Calculated properties

Mg2CdZn3O6 (magnesium cadmium zinc oxide) (space group No. 146) was studied in DFT-PBEsol (remark: doubtful), where its hole mass (harmonic mean over directions) equals 0.623 m_e.
Hf3S5Te (space group No. 146) was studied in DFT (LDA), where its hole mass (harmonic mean over directions) equals 0.371 m_e.